Computed values

formula; symmetry; theory; volume [Å³ per atom]
HfTiCrC; P4mm; r2SCAN; 14
Re3WC2; P-6m2; r2SCAN; 12
K3NaSeSCO3; P1; r2SCAN; 21
Ni2Pd9AgTe2; P4/mmm; r2SCAN; 17